We ran HSE06 hybrid DFT on Au replacing Ga in glassy O-Ga (40 at.% Ga, balance O) (mean over sites) (remark: this method missed its lab check; a learned potential made the glass) and found that its vertical level above valence band (charge +1 to 0) is 2.45 eV, its vertical level below conduction band (charge +1 to 0) is 1.32 eV, its vertical level above valence band (charge -1 to 0) is 1.02 eV, its vertical level below conduction band (charge -1 to 0) is 2.73 eV, its vertical level above valence band (charge -2 to -1) is 1.38 eV and its vertical level below conduction band (charge -2 to -1) is 2.37 eV.